DFT (r2SCAN) gives the (100) face of NaCl-type OSc a r2SCAN molecular adsorption energy of H2 of -0.09 eV. DFT (r2SCAN) gives the (001) face of ordered Zr0.8Ti0.2N [I4/m, no. 87] a r2SCAN molecular adsorption energy of H2 of -0.12 eV. DFT (r2SCAN) predicts that the (10-14) face of B2GaO6Sc [R-3, no. 148] has a r2SCAN molecular adsorption energy of H2 of -0.18 eV. DFT (r2SCAN) predicts that the (023) face of BN2Zr4 [Cmcm, no. 63] has a r2SCAN molecular adsorption energy of H2 of -0.31 eV. DFT (r2SCAN) predicts that the (10-10) face of N3Sc4Sn [P63/mmc, no. 194] has a r2SCAN molecular adsorption energy of H2 of -0.17 eV. DFT (r2SCAN) gives the (10-10) face of Co3Zr7 [P63mc, no. 186] a r2SCAN molecular adsorption energy of H2 of -0.31 eV. DFT (r2SCAN) predicts that the (10-1) face of Li3O16V6 [Pm, no. 6] has a r2SCAN molecular adsorption energy of H2 of -0.12 eV. DFT (r2SCAN) gives the (1-10) face of Au4BaCa2 [P-1, no. 2] a r2SCAN molecular adsorption energy of H2 of -0.08 eV. DFT (r2SCAN) predicts that the (114) surface of Pt2AuH2 [I4/mmm] has a r2SCAN molecular adsorption energy of H2 of -0.44 eV. DFT (r2SCAN) predicts that the (010) surface of Dy2Pd2Ge3 [Cmcm] has a r2SCAN molecular adsorption energy of H2 of -0.26 eV. DFT (r2SCAN) gives the (310) face of HgIn2S4 thiospinel a r2SCAN molecular adsorption energy of H2 of -0.06 eV. DFT (r2SCAN) gives the (100) surface of Dy2O2(SO4) [C2/c] a r2SCAN molecular adsorption energy of H2 of -0.18 eV. DFT (r2SCAN) gives the (100) face of BiIrO4 [C2/c, no. 15] a r2SCAN molecular adsorption energy of H2 of -0.09 eV. DFT (r2SCAN) gives the (110) face of As2O7Zn2 [C2/m, no. 12] a r2SCAN molecular adsorption energy of H2 of -0.12 eV. DFT (r2SCAN) predicts that the (001) face of Er5S7 [C2/m, no. 12] has a r2SCAN molecular adsorption energy of H2 of -0.19 eV. DFT (r2SCAN) predicts that the (10-11) face of AlB2-type CaSi2 has a r2SCAN molecular adsorption energy of H2 of -0.11 eV. DFT (r2SCAN) gives the (103) face of BaIn2Mg2 [I4/mmm, no. 139] a r2SCAN molecular adsorption energy of H2 of -0.07 eV. DFT (r2SCAN) gives the (100) face of PTh [Fm-3m, no. 225] a r2SCAN molecular adsorption energy of H2 of -0.14 eV. DFT (r2SCAN) predicts that the (0001) face of CdMnO6Te [P312, no. 149] has a r2SCAN molecular adsorption energy of H2 of -0.17 eV. DFT (r2SCAN) predicts that the (001) face of Ge6Pt4Y3 [P21/m, no. 11] has a r2SCAN molecular adsorption energy of H2 of -0.18 eV. DFT (r2SCAN) gives the (010) surface of BiTaO4 [Pnna] a r2SCAN molecular adsorption energy of H2 of -0.08 eV. DFT (r2SCAN) predicts that the (001) surface of Y4AsSe3 [I4/mmm] has a r2SCAN molecular adsorption energy of H2 of -0.14 eV. DFT (r2SCAN) predicts that the (001) face of InLa2O2 [I4/mmm, no. 139] has a r2SCAN molecular adsorption energy of H2 of -0.16 eV. DFT (r2SCAN) gives the (110) face of As3GeInZn [I-42d, no. 122] a r2SCAN molecular adsorption energy of H2 of -0.05 eV. DFT (r2SCAN) predicts that the (111) face of Eu2H6Ru [Fm-3m, no. 225] has a r2SCAN molecular adsorption energy of H2 of -0.10 eV. DFT (r2SCAN) predicts that the (131) face of C3ScTa2 [C2/m, no. 12] has a r2SCAN molecular adsorption energy of H2 of -0.16 eV. DFT (r2SCAN) predicts that the (10-2) face of CaNbO4 [P21/c, no. 14] has a r2SCAN molecular adsorption energy of H2 of -0.12 eV. DFT (r2SCAN) gives the (11-20) face of As2CaZn2 [P-3m1, no. 164] a r2SCAN molecular adsorption energy of H2 of -0.13 eV. DFT (r2SCAN) gives the (001) face of B2NbZr [Amm2, no. 38] a r2SCAN molecular adsorption energy of H2 of -0.53 eV. DFT (r2SCAN) gives the (0001) face of Li8Pb3 [R-3m, no. 166] a r2SCAN molecular adsorption energy of H2 of -0.06 eV. DFT (r2SCAN) gives the (30-1) face of ordered MgSiAs0.5P1.5 [C2, no. 5] a r2SCAN molecular adsorption energy of H2 of -0.13 eV. DFT (r2SCAN) gives the (110) face of AcIr2Zn4 [P42/mnm, no. 136] a r2SCAN molecular adsorption energy of H2 of -0.09 eV.